Simulation summary

crystal & system & theory & remark & lowest principal static dielectric constant & intermediate principal value of the static permittivity tensor & maximum principal static relative permittivity \\
\hline
In/Sb co-substituted rutile TiO2 (2 In and 2 Sb per 8 f.u., each replacing one Ti) & lowest arrangement found, stress-free, space group C2/m, the ideal rutile cell's axes a ≤ b, single domain at 0 K and fixed strain & r2SCAN+rVV10 with PBEsol's Born charges and ε∞ & this method missed its lab check; a very soft mode makes the permittivity uncertain along one axis; functionals disagree over twofold along one direction; functionals disagree on whether it's polar; undoped rutile TiO2 comes out much too soft & 18.7 & 26.1 & 2270 \\